[r2SCAN+rVV10] BSeS (space group P-1): modulus of rigidity (G) = 10.7 GPa, Young's modulus = 26.1 GPa, Poisson's ratio (μ) = 0.22, density = 2.99 g/cm³, incompressibility K = 11.4 GPa, elastic anisotropy (universal index) = 7.0
[r2SCAN+rVV10] C5H5BClNO2 (space group P21/c): closest H–O contact distance = 0.98 Å, closest C–H contact distance = 1.08 Å, closest C–N contact distance = 1.32 Å, closest B–O contact distance = 1.36 Å, smallest carbon–carbon separation d_min = 1.39 Å, closest C–Cl contact distance = 1.74 Å
[r2SCAN meta-GGA] Pr4B4O11F2 (space group C2/c): mean Bader atomic volume of praseodymium = 16.2 Å^3, mean Bader atomic volume of boron = 1.3 Å^3, mean Bader atomic volume of oxygen = 12.5 Å^3, mean Bader atomic volume of fluorine = 12.6 Å^3
[r2SCAN meta-GGA] vanadium gallium phosphide (V6Ga2P) (space group P-62m): mean atomic volume = 13.8 Å³/atom
[HSE06 hybrid DFT] cobalt hexafluorozirconate (space group R-3m): calculated electronic band gap = 5.03 eV
[r2SCAN meta-GGA] Mg-Pd-Ga compound Mg3Pd4Ga4 (space group Immm): real part of the dielectric function at 633 nm = -16, imaginary relative permittivity (2nk) at 633 nm = 17
[r2SCAN meta-GGA] Ca5PdZn4 (space group P4/mmm): CIELAB lightness L* = 78, color coordinate a* = 10, CIE b* = 3, CIELAB chroma C* = 10
[r2SCAN+U] potassium tungsten fluoride (K3WF7) (space group Cm): magnetic moment on the tungsten atom = 1.00 Bohr magnetons
[r2SCAN meta-GGA] Ni-Cu-Zn compound NiCu2Zn9 (space group P-1): CIELAB lightness L* = 87, color coordinate a* = -1, CIE b* = 2, CIELAB chroma C* = 2
[r2SCAN meta-GGA] Sc-Ti-W compound ScTi2W (space group P4/mmm): unsigned quadrupole coupling constant (QCC) of Ti = 9.45 MHz, highest nuclear quadrupole resonance frequency of titanium = 2.03 MHz, main component V_zz of the EFG tensor at W = 14.5 ×10²¹ V/m², tungsten electric field gradient (EFG) asymmetry parameter = 0.00
[r2SCAN meta-GGA] Ti-Ta compound TiTa2 (space group P42/mnm): resistivity–mean free path product along the worst axis = 26.5 ×10⁻¹⁶ Ω m²
[GW (G0W0 from r2SCAN)] BaSc2(P2O7)2 (space group P-1): calculated electronic band gap = 8.74 eV